Computed values

When the reaction N2H4(g) + CH3* → N2H3* + CH4(g) (exchange with a surface group; the molecule's H atom bonds to the surface group's C atom, and the rest of the molecule stays on the surface) at a surface Ga atom on otherwise clean GaN(10-10) (a neighbouring N bears H, 1.32 nm² cell) is calculated with ωB97M-V//r²SCAN+rVV10 (remark: not checked against measurements), the adsorption energy before reaction (negative if bound) is -2.13 eV, the reaction energy (from the separated reactants to the separated products) is -0.58 eV, the reaction energy (from the separated reactants to the adsorbed products, before desorption) is -0.88 eV and the desorption energy of the gaseous product is 0.30 eV.
We ran RPBE//r²SCAN+rVV10 on the etch step (*O)3SiF + HF(g) + NH3(g) → (*O)2SiF2 + *OH + NH3(g) (HF breaking the Si-O back bond, with NH3 as the proton's relay) on amorphous SiO2 with a free OH density of 1.4 nm⁻² (at the silicon atom that originally has one 1.58 Å Si-F bond and 1.63, 1.63 and 1.65 Å Si-O bonds, losing the 1.65 Å bond, 1.45 nm² per cell) (remark: r2SCAN+rVV10 missed its lab check on barriers; a barrierless path may exist; a higher saddle may lie on the way; one patch of a glass that a learned potential made; one site of one small amorphous model; the saddle covers only a later part of the step; the saddle covers only part of the step; the surface is metastable, as it has a lower form) and found that its reverse barrier (from the adsorbed products) is 1.40 eV.
We ran r²SCAN with a full core hole on the O atom (of those within 4 Å) whose 1s level changes most at an O vacancy (charge 0) in low-density amorphous structure of InGaZnO4 at 5.24 grams per cubic centimetre (remark: such values missed their lab check; a learned potential made the glass; some sites aren't minima in HSE06; some sites include a lasting rearrangement of the glass) and found that its shift of the centroid of the O K-edge absorption (relative to the same atom without the defect, mean over 33 sites) is 0.06 eV, its shift of the centroid of the O K-edge absorption (relative to the same atom without the defect, lowest of 33 sites) is -0.27 eV, its shift of the centroid of the O K-edge absorption (relative to the same atom without the defect, highest of 33 sites) is 0.50 eV, its scatter (1σ) of the shift of the centroid of the O K-edge absorption (over 33 sites) is 0.20 eV, its shift of the centroid of the O K-edge absorption (relative to the same atom without the defect, mean over the 4 sites where it's bonded to 1 Ga and 2 Zn) is 0.09 eV and its shift of the centroid of the O K-edge absorption (relative to the same atom without the defect, mean over the 3 sites where it's bonded to 1 Ga and 3 Zn) is 0.03 eV.
We ran r²SCAN+rVV10 on the reaction Si-Si + CH3OH → Si-OCH3 + H-Si of one molecule with one Si-Si bond in hydrogenated amorphous silicon, with 10% H (modelled as H12Si108) (at one 2.38 Å bond picked as typical, with the attacked Si bonded to 4 Si, and the leaving Si to 4 Si at angles of 96°, 110° and 131° to the bond) (remark: a learned potential made the glass; other bonds change too; some cells of the glass have a lower form; the highest of 2 saddles) and found that its zero-point correction to the transition-state energy (relative to the free gas and the empty glass) is -0.14 eV.
When a single Nb adatom at a type-A step edge (square microfacet) of Al(111) is calculated with transition-state theory on r²SCAN+rVV10 (remark: this method missed its lab check on barriers; the adatom is metastable, as it's lower once it enters or rearranges the surface; functionals disagree on its spin; the prefactor is assumed, and may be tenfold off; only a scale, as the barrier is under 3 kT), the rate per path of descending the step by exchange (25 °C) is 1.4e+12 s⁻¹, the rate per path of descending the step by exchange (100 °C) is 1.5e+12 s⁻¹, the rate per path of descending the step by exchange (250 °C) is 1.7e+12 s⁻¹ and the rate per path of descending the step by exchange (400 °C) is 1.9e+12 s⁻¹.
We ran rev-vdW-DF2 on conversion of surface-bound cyclo[C(CH2O)CHCHCHCH] to cyclo[C(CHO)CHCHCHCH] by O adatoms, with OH* as co-product, on Rh(100) (remark: this method missed its lab check) and found that its activation barrier from the separately adsorbed reactants is 1.23 eV.
We ran DFT-r2SCAN on Be hopping between interstitial positions in θ-alumina (path: the lowest for long-range travel along one line, charge +2) (remark: a rival form or path lies close; not checked against measurements) and found that its migration barrier at a hydrostatic volume change of -1.5% is 0.830 eV, its migration barrier at a hydrostatic volume change of +1.5% is 0.858 eV, its migration barrier at +2% biaxial strain in the (001) plane is 1.028 eV, its migration barrier at -1% strain under uniaxial stress along [100] is 0.736 eV and its migration barrier at +1% strain under uniaxial stress along [100] is 0.957 eV.
We ran DFT-PBEsol on the band of the in-plane vibration of H bonded to three Ru (mixed with the up-and-down vibration of H bonded to three Ru; the highest in wavenumber of 3 such; one mode per cell) at the reacting site after the step SiH2Cl* → SiH2* + Cl* (earlier: SiH2Cl2 dissociates at its bond to Cl) on clean Ru(0001) (slab model with a cell area of 1.0 nm²) (remark: not checked against measurements; two H had left the Si atom beforehand, which the equation doesn't show; the product may have lower forms) and found that its infrared intensity (per cell, field normal to the surface) is 0.1 km/mol.
When H3PO4-mediated Si–O bond cleavage of Si(OH)3-OH in water (microsolvated by 2 extra waters, 1 mol/L etchant, associative route) is calculated with ωB97M-V/C-PCM//B3LYP-D4 (remark: this method missed its lab check; the change with temperature is unreliable), the log10 of the Eyring rate per bond in s⁻¹ (80 °C, 1 mol/L of etchant) is 3.7 and the log10 of the Eyring rate per bond in s⁻¹ (160 °C, 1 mol/L of etchant) is 3.5.
We ran r²SCAN-D4//ωB97X-D3(BJ) on the gas-phase dissociation Se(OH)(OtBu) → Se(OtBu) + OH (remark: not checked against measurements) and found that its bond dissociation energy at 0 K is 2.77 eV.
When a free-standing [100] nanowire (d = 0.78 nm) of trimolybdenum silicide (Pm-3n, No. 223) (longitudinal transport at 300 K, one 16-atom Mo12Si4 unit per period) is calculated with DFT-r2SCAN (remark: not checked against measurements; magnetic here, unlike the bulk, perhaps spuriously), the ballistic conductance (Fermi level shifted by -0.2 eV) is 6.77 G₀, the ballistic conductance (Fermi level shifted by -0.1 eV) is 5.74 G₀, the ballistic conductance (Fermi level shifted by +0.1 eV) is 5.41 G₀ and the ballistic conductance (Fermi level shifted by +0.2 eV) is 4.93 G₀.
We ran r²SCAN-D4/SMD//B3LYP-D4 with no outer waters on the aqueous conversion of [Pb(C2H7O7P2)(H2O)4]⁺ (distorted pentagonal pyramidal, singlet, ligand bound by 2 phosphoryl O, protonated at alcohol O and phosphoryl O ×3) to [Pb(C2H7O7P2)(H2O)]⁺ (trigonal pyramidal, singlet, ligand bound by 2 phosphoryl O, protonated at alcohol O and phosphoryl O ×3) (balanced by liquid water; ligand, in any protonation state: 1-hydroxyethane-1,1-diphosphonate) (remark: not checked against measurements) and found that its standard Gibbs energy change at 25 °C is -6.9 kJ/mol.
When CH2CC adsorbed on Al/Cu-terminated θ-CuAl2(101) is calculated with rev-vdW-DF2, the net Bader charge on the adsorbate is -2.58 e, the work function change on adsorption (one adsorbate per 1.41 nm²) is -0.14 eV and the highest harmonic wavenumber of the adsorbate is 3086 cm-1.
When a surface Ti atom (bonded to 8 Si, and to Se of the adsorbate; level with the adsorbate-free surface's top heavy atom) beside intact adsorbed H2Se on clean C54-TiSi2(001) (adsorption density 0.64 nm⁻²) is calculated with r²SCAN ΔSCF on r²SCAN+rVV10 geometries (remark: its lab check passed, but had no case like this; the thin slab distorts; the surface is metastable, as it has a lower form; its calibration, in a metal, may not carry over; at best metastable, as a reacted form is lower), the core-level Ti 2p3/2 binding energy (from the Fermi level, calibrated to one measured line) is 453.83 eV.
When the reaction Hf(CH3)2* + F* + CH4(g) → Hf(CH3)3* + HF(g) at a top Hf atom (originally bonded to 6 F) on (-111)-oriented HfF4 surface (in-plane supercell area: 1.78 nm2) is calculated with ωB97M-V//r²SCAN+rVV10 (remark: not checked against measurements), the reaction energy of the ligand's uptake is 3.11 eV.
We ran binary-encounter-Bethe (BEB) theory on G0W0 levels//ωB97X-D3(BJ) on gaseous GaMe(iPr) (name: isopropyl(methyl)gallium) (remark: this method missed its lab check) and found that its peak total electron-impact ionization cross section is 16.0 Å².
We ran r²SCAN+rVV10 on the band of the bend of SiH bonded to Ge and two Si (4 modes per cell) at the reacting site after the step Si2H6(g) → Si2H5* + H* (at two bonded surface atoms (bare Si and bare Ge)) on otherwise H-covered Si(110) (1.3 nm² cell) (remark: not checked against measurements; the product may have lower forms) and found that its infrared intensity (per cell, field normal to the surface) is 3.7 km/mol.
We ran DFT-HSE06 on the vacancy-Ge pair (V_O–Ge_Y) in bixbyite yttrium oxide (charge 0, spin 1/2, on the Y site with 6 O at a mean 2.28 Å, about C1 symmetry, nucleus: O with 1 Ge at 1.92 Å and 3 Y at 2.32 to 2.43 Å, 1.92 Å from the atom with the most spin) (remark: this charge is never the stable one) and found that its isotropic ¹⁷O hyperfine coupling a is -10.7 MHz, its axial ¹⁷O hyperfine coupling b (A∥ = a + 2b) is -7.64 MHz, its quadrupole coupling eQVzz/h of ¹⁷O is -3.10 MHz, its field-gradient asymmetry η is 0.30, its net spin on the atom (in its Voronoi cell) is 0.043 electrons and its net s spin on the atom (in its PAW sphere) is 0.001 electrons.
We ran DFT-HSE06 on the Cl-B pair (Cl_C–B_Si) in 4H-silicon carbide (P6_3mc, No. 186) (4H polytype, charge -1, spin 1/2, on the hexagonal site of C and the quasi-cubic site of Si, about C1 symmetry, nucleus: Si with 4 C at 1.88 to 1.89 Å, 2.68 Å from the atom with the most spin) (remark: rough, as it's sensitive to the k-mesh; the isotropic part lacks core polarization) and found that its isotropic ²⁹Si hyperfine coupling a is -32.3 MHz and its axial ²⁹Si hyperfine coupling b (A∥ = a + 2b) is -1.31 MHz.
We ran DFT-r2SCAN on a (100) slab of strontium titanate (Pm-3m, No. 221) (cubic perovskite structure, 15.6 Å slab, relaxed in the 1×1 cell, cut between atomic planes 1.95 Å apart, with Sr and O outermost on one side and Ti and O on the other, on the side cut with Ti and O outermost, for the O atom 1.93 Å below the outermost atom) (remark: in r2SCAN the structure is unstable, or nearly so, even before it's strained; may depend on the slab's thickness) and found that its outward displacement from the bulk site is 0.00 Å, its lateral displacement from the bulk site is 0.03 Å, its Bader charge is -1.28 e and its shortest O-Ti distance is 1.845 Å.
When an ordered monolayer of the carboxylic acid C19H38O2 (R-COOH → RCOO* + ½ H2, R = octadecyl) on bare Pd(111) (3.81 molecules per nm², 1 per cell) is calculated with optB88-vdW on rev-vdW-DF2 geometries (remark: not checked against measurements; r2SCAN+rVV10's magnetism here may be an artefact), the reaction energy per molecule (from the uncoated surface and the gas, negative if favourable) is -2.48 eV.
We ran DFT-PBEsol on ZrO2 in the tetragonal P42/nmc phase with 12.5% lanthanum and 6.25% tungsten substitution on the cation sublattice (fully relaxed Zr26La4W2O64 supercell, one special quasi-random structure) (remark: not checked against measurements; the tetragonal cell is distorted, and is tetragonal only on average; the cell is held, and may deform if free) and found that its mean optical permittivity is 5.55.
We ran optB88-vdW on rev-vdW-DF2 geometries on an ordered monolayer of the carboxylic acid C5H10O2 (R-COOH → RCOO* + ½ H2, R = butyl) on clean Ni(111) (remark: not checked against measurements; a small difference, which magnifies errors) and found that its reaction energy per added molecule (on going from 3.85 to 4.81 per nm², negative if favourable) is -1.5 eV and its reaction energy per added molecule (on going from 4.81 to 5.50 per nm², negative if favourable) is -0.9 eV.
We ran DFT-r2SCAN on a Li substitutional on Si (Li_Si) in niobium disilicide (P6_222, No. 180) (remark: not checked against measurements) and found that its solution energy (against bulk Li and bulk Si) is 1.17 eV.
When the gas-phase oxidative addition RhCl3 + Si2H6 → Rh(SiH3)2Cl3 is calculated with CCSD(T)//ωB97X-D3(BJ) (remark: the same calculation in ωB97M-V missed its lab check on activation energies; a ground state's spin is unsure; one step's saddle wasn't found in DFT; its basis overbinds saddles with such heavy atoms, so the barrier is probably too low), the transition-state enthalpy at 298 K (relative to the separated reactants, triplet path, step 2 of 2) is -77.9 kJ/mol.
We ran DFT-r2SCAN on interstitial Ta in amorphous W36Si14N50 (relaxed from the largest voids, site-averaged) (remark: not checked against measurements; a learned potential made the glass; the glass settled further at some sites) and found that its solution energy (against bulk Ta) is -1.48 eV.
When interstitial silicon near the interface of SiO2 on Si3N4 (1.8 Å into the amorphous SiO2 from interface 1, bonded to 1 N + 2 O + 1 Si at charge +2, bonded to 2 O + 2 Si at charge 0) is calculated with TASK (remark: one site in one model; includes a wider rearrangement of the stack; the defect moves or rebonds away from this site; not converged with the cell's size; the same calculation in HSE06 missed its lab check), the transition level above valence band of amorphous Si3N4 (+2/0) is 1.03 eV.
We ran optB88-vdW//rev-vdW-DF2 on the reaction AlCl2I* → AlCl2* + I* on Al-terminated D023-ZrAl3(110) (remark: the same calculation in rev-vdW-DF2 missed its lab check; the saddle is mainly another motion than the bond's breaking) and found that its activation barrier from the adsorbed reactant is 0.01 eV and its energy of the transition state relative to the gas-phase reactant is -2.31 eV.
We ran r²SCAN on r²SCAN+rVV10 geometries on a Cl atom (bonded to W) of intact adsorbed WCl5 on bare Co(0001) (coverage 1.19 per nm²) and found that its Bader charge of Cl (ground state) is -0.52 e.
When an ordered monolayer of the carboxylic acid C13H26O2 (R-COOH → RCOO* + ½ H2, R = dodecyl) on bare Ir(111) (5.24 molecules per nm², 1 per cell) is calculated with r²SCAN+rVV10 on rev-vdW-DF2 geometries (remark: not checked against measurements), the work function of the uncoated surface is 5.64 eV.
When gaseous AlCl3(CO) (name: carbonyltrichloroaluminium) is calculated with binary-encounter-Bethe (BEB) theory on Hartree-Fock orbitals with an ωB97M-V threshold (remark: this method missed its lab check), the peak total electron-impact ionization cross section is 13.7 Å².
When a shorted capacitor of wurtzite Al0.67Sc0.33N (0001) on Pt(111) and under Pd(111) (8 cation planes thick, ordered alloy with zigzag chains of the rarer cation, fcc Pt and fcc Pd strained to fit the film, abrupt single-domain model, at the bottom electrode) is calculated with TASK on r²SCAN+rVV10 geometries (remark: the same calculation in r2SCAN+rVV10 missed its lab check; includes any change in the interface's bonding), the change in the electron barrier on polarization switching (pointing away from the electrode minus toward it) is -0.36 eV.